rev-vdW-DF2//r2SCAN+rVV10 run on a-SiO2 with a surface fluorine concentration of 4.1 at./nm², etch step (*O)3SiF + COF2(g) → (*O)2SiF2 + *OCOF (COF2 breaking the Si-O back bond), at the Si that starts bonded to F at 1.56, O at 1.61, O at 1.62 and O at 1.64 Å, whose 1.64 Å bond breaks, 1.45 nm² cell (remark: not checked against measurements; one patch of a glass that a learned potential made; one site of one small amorphous model; the surface is metastable, as it has a lower form) finished: adsorption energy before reaction (negative if bound) = -0.30 eV, reaction energy (from the separated reactants to the product) = -1.58 eV